First-principles data

The (010) surface of HfPtSi$_2$ (Pmn2$_1$, No. 31) (t$_{film}$ = 11.5 Å) was studied in GGA-PBE, where its mean NN distance equals 2.541 Å, its vertical distance between the film's topmost and bottommost nuclei equals 10.17 Å and its separation of the closest pair of atoms equals 2.364 Å.

Within GGA-PBEsol, a neutral Ca vacancy in K3Ca2SbO6 (Fddd) (24-atom cell, from the pure elements) is found to have an energy of formation of 8.7 eV.

Within GGA-PBEsol, Ti$_2$CSi (Pmc2$_1$, No. 26) (remark: without LO-TO splitting) is found to have a highest optical phonon frequency at Γ of 519 cm⁻¹.

Within SevenNet-l3i5 (machine-learned potential), BeGeAs2 (R3m) (remark: without LO-TO splitting) is found to have a highest optical phonon frequency at Γ of 517 cm⁻¹.

The (010) surface of ZrTiNbN3 (Imm2) (8.8 Å film) was studied in GGA-PBEsol, where its surface energy σ equals 1.5 J/m².

Within DFT-LDA, the (11$\bar{2}$0) surface of ordered Cd$_{0.5}$Mg$_{0.5}$S (P3m1, No. 156) (t$_{film}$ = 4.1 Å) is found to have an ionisation energy of 6.7 eV.

Neutral Al on the Ga site (site 1 of 3) in Ga$_3$Al$_4$As$_7$ (Cm, No. 8) (42-atom supercell) was studied in GGA-PBE, where its mean outward relaxation of the nearest neighbours around the defect equals -0.007 Å and its displacement d$_{max}$ of the most displaced host atom equals 0.009 Å.

Within GGA-PBE, the (110) surface of NiCuAl$_2$ (P4/mmm, No. 123) (t$_{film}$ = 6.2 Å) is found to have a surface energy σ of 1.3 J/m².